DFT results

Calculations on CH4 on an otherwise clean Ru(0001) surface (coverage 0.99 per nm², intact) with r²SCAN+rVV10 yield a net charge of the adsorbed species by Bader partitioning of -0.01 e and a change in work function on adsorption (ΔΦ) of -0.31 eV. Calculations on rhodium interstitial in amorphous Si3N4 (charge 0, mean over cells) with HSE06 on r²SCAN geometries (remark: not checked against measurements; a learned potential made the glass; the guest binds to a flaw of the glass in some cells; a lower path may be missing) yield a ΔE‡ for 10 Å migration from the lowest-energy site of 2.97 eV.